yuanjiangite (AuSn), (10-10) surface | r2SCAN meta-GGA | vacuum work function 4.3 eV
CuNb2S4 (P3m1, trigonal) | r2SCAN+rVV10 | elastic shear modulus 35 GPa | Young modulus 91 GPa
Sc5As2 (C2/c) | r2SCAN meta-GGA | surface energy of the most stable facet and termination 1.03 J/m² | work function of the most stable termination of the lowest-energy surface 3.65 eV
scandium(III) selenide (Fddd, orthorhombic), wavelength: 589 | HSE06 with independent particles | HSE06 high-frequency dielectric constant in the independent-particle approximation 7.40
MgZnSnO4 (Imma, orthorhombic) | r2SCAN meta-GGA | bulk modulus 155 GPa
Fe2Co5Ni5 (P4/mmm, tetragonal) | r2SCAN meta-GGA | bulk modulus 205 GPa
Cu2MgSnTe4 (I-42m, tetragonal) | r2SCAN meta-GGA | V/N 30 A^3/atom
chromium aluminum carbide MAX phase (P63/mmc, hexagonal), (20-23) surface | r2SCAN meta-GGA | surface energy γ 2.2 J/m²
NaTa3N5 (Cmcm, orthorhombic), (023) surface | r2SCAN meta-GGA | surface energy γ 1.2 J/m²
La4Y11S22 (C2/m) | r2SCAN+rVV10 | computed band gap 0.0 eV
NaAg7Cd4Si4S16 (P1, triclinic) | r2SCANh | net spin moment 0.0 μB per atom
zeta-CoZn13 | r2SCAN meta-GGA | computed band gap 0.0 eV